First-principles data

We ran r2SCAN+rVV10 on C26H34Cl4NOPPd in P1 and found that its m*_DOS (electrons) is 13 m₀, its CB effective density of states at room temperature is 1.2e+21 cm⁻³, its CB1–CB2 separation is 0.29 eV, its DOS effective mass m*_DOS (holes) is 14 m₀, its effective density of states in the valence band at room temperature is 1.4e+21 cm⁻³ and its energy offset between the first and second valence bands is 0.05 eV.
We ran r2SCAN meta-GGA on AcZrSbO6 in P-31c and found that its m*_DOS (electrons) is 0.67 m₀, its CB effective density of states at room temperature is 1.4e+19 cm⁻³, its CB1–CB2 separation is 0.10 eV, its effective mass of holes is 4.3 m₀, its DOS effective mass m*_DOS (holes) is 6.3 m₀ and its effective density of states in the valence band at room temperature is 4e+20 cm⁻³.
We ran r2SCAN meta-GGA on MgZnPdF6 in P-31c and found that its m*_DOS (electrons) is 30 m₀, its CB effective density of states at room temperature is 4.1e+21 cm⁻³, its energy of the next same-spin conduction band above the lowest conduction band is 0.01 eV, its effective mass of holes is 24 m₀, its DOS effective mass m*_DOS (holes) is 28 m₀ and its effective density of states in the valence band at room temperature is 3.8e+21 cm⁻³.
When FrLiMgTe2 in I-4m2 is calculated with r2SCAN+rVV10, the m*_DOS (electrons) is 0.39 m₀, the CB effective density of states at room temperature is 6.1e+18 cm⁻³, the CB1–CB2 separation is 0.45 eV, the effective mass of holes is 2.0 m₀, the DOS effective mass m*_DOS (holes) is 5.7 m₀ and the effective density of states in the valence band at room temperature is 3.5e+20 cm⁻³.
We ran r2SCAN meta-GGA on KAu(IO3)4 in C2 and found that its m*_DOS (electrons) is 9.0 m₀, its CB effective density of states at room temperature is 6.7e+20 cm⁻³, its CB1–CB2 separation is 1.03 eV, its effective mass of holes is 12 m₀, its DOS effective mass m*_DOS (holes) is 12 m₀ and its effective density of states in the valence band at room temperature is 1.1e+21 cm⁻³.
We ran r2SCAN meta-GGA on BaLaAgO3 in P21/m and found that its m*_DOS (electrons) is 1.1 m₀, its CB effective density of states at room temperature is 3e+19 cm⁻³, its CB1–CB2 separation is 0.25 eV, its effective mass of holes is 2.9 m₀, its DOS effective mass m*_DOS (holes) is 8.1 m₀ and its effective density of states in the valence band at room temperature is 5.8e+20 cm⁻³.
We ran r2SCAN meta-GGA on Li3PtSc3O8 in R-3m and found that its m*_DOS (electrons) is 1.9 m₀, its CB effective density of states at room temperature is 6.4e+19 cm⁻³, its CB1–CB2 separation is 0.96 eV, its effective mass of holes is 3.5 m₀, its DOS effective mass m*_DOS (holes) is 11 m₀ and its effective density of states in the valence band at room temperature is 9e+20 cm⁻³.
We ran r2SCAN meta-GGA on Ca4PtO6 in R-3c and found that its m*_DOS (electrons) is 6.0 m₀, its CB effective density of states at room temperature is 3.7e+20 cm⁻³, its CB1–CB2 separation is 0.00 eV, its effective mass of holes is 4.2 m₀, its DOS effective mass m*_DOS (holes) is 9.3 m₀ and its effective density of states in the valence band at room temperature is 7.1e+20 cm⁻³.
We ran r2SCAN meta-GGA on NaBa2Al2H11 in I4/mmm and found that its m*_DOS (electrons) is 1.2 m₀, its CB effective density of states at room temperature is 3.2e+19 cm⁻³, its CB1–CB2 separation is 0.41 eV, its effective mass of holes is 0.98 m₀, its DOS effective mass m*_DOS (holes) is 1.0 m₀ and its effective density of states in the valence band at room temperature is 2.5e+19 cm⁻³.
When C12H13BF2O4 in P-1 is calculated with r2SCAN+rVV10, the m*_DOS (electrons) is 13 m₀, the CB effective density of states at room temperature is 1.2e+21 cm⁻³, the CB1–CB2 separation is 0.02 eV, the effective mass of holes is 24 m₀, the DOS effective mass m*_DOS (holes) is 13 m₀ and the effective density of states in the valence band at room temperature is 1.2e+21 cm⁻³.
When C8H18N2NiO6 in P21 is calculated with r2SCAN+rVV10, the m*_DOS (electrons) is 11 m₀, the CB effective density of states at room temperature is 8.7e+20 cm⁻³, the energy of the next same-spin conduction band above the lowest conduction band is 0.00 eV, the ΔE from CBM to opposite-spin CBM is 0.95 eV, the effective mass of holes is 17 m₀ and the DOS effective mass m*_DOS (holes) is 6.7 m₀.
We ran r2SCAN+rVV10 on BaGa2Br6 in R3 and found that its m*_DOS (electrons) is 1.4 m₀, its CB effective density of states at room temperature is 4.2e+19 cm⁻³, its CB1–CB2 separation is 0.75 eV, its effective mass of holes is 2.7 m₀, its DOS effective mass m*_DOS (holes) is 8.3 m₀ and its effective density of states in the valence band at room temperature is 6e+20 cm⁻³.
When FrMoF4 in P4/mbm is calculated with r2SCAN+U, the m*_DOS (electrons) is 2.3 m₀, the CB effective density of states at room temperature is 8.9e+19 cm⁻³, the energy of the next same-spin conduction band above the lowest conduction band is 0.48 eV, the effective mass of holes is 35 m₀, the DOS effective mass m*_DOS (holes) is 31 m₀ and the effective density of states in the valence band at room temperature is 4.3e+21 cm⁻³.
When Li2YUF8 in I-4 is calculated with r2SCAN+U, the m*_DOS (electrons) is 3.2 m₀, the CB effective density of states at room temperature is 1.4e+20 cm⁻³, the energy of the next same-spin conduction band above the lowest conduction band is 0.00 eV, the ΔE from CBM to opposite-spin CBM is 0.17 eV, the DOS effective mass m*_DOS (holes) is 45 m₀ and the effective density of states in the valence band at room temperature is 7.5e+21 cm⁻³.
When RbNa2Cu3P2 in R-3m is calculated with r2SCAN meta-GGA, the m*_DOS (electrons) is 0.33 m₀, the CB effective density of states at room temperature is 4.7e+18 cm⁻³, the CB1–CB2 separation is 1.13 eV, the effective mass of holes is 0.50 m₀, the DOS effective mass m*_DOS (holes) is 0.93 m₀ and the effective density of states in the valence band at room temperature is 2.3e+19 cm⁻³.
We ran r2SCAN+rVV10 on Cs2CuAs in Cmcm and found that its m*_DOS (electrons) is 0.70 m₀, its CB effective density of states at room temperature is 1.5e+19 cm⁻³, its CB1–CB2 separation is 0.78 eV, its effective mass of holes is 1.6 m₀, its DOS effective mass m*_DOS (holes) is 1.8 m₀ and its effective density of states in the valence band at room temperature is 5.9e+19 cm⁻³.